Calculated properties

Calculations on MoCl4 on Mo(111) with detailed balance with unit sticking on optB88-vdW//rev-vdW-DF2 (remark: the same calculation in rev-vdW-DF2 missed its lab check on binding energies; some starts fell apart, so it may be short-lived) yield a log10(kd/s⁻¹) for desorption at 200 °C of -41.3, a log10(kd/s⁻¹) for desorption at 300 °C of -31.0 and a log10(kd/s⁻¹) for desorption at 400 °C of -23.8.
With detailed balance with unit sticking on r2SCAN+rVV10//rev-vdW-DF2, we obtain for CHCOH adsorbed on Ru(10-11) (remark: the same calculation in rev-vdW-DF2 missed its lab check on binding energies) a log10(kd/s⁻¹) for desorption at 200 °C of -26.8, a log10(kd/s⁻¹) for desorption at 300 °C of -19.0 and a log10(kd/s⁻¹) for desorption at 400 °C of -13.6.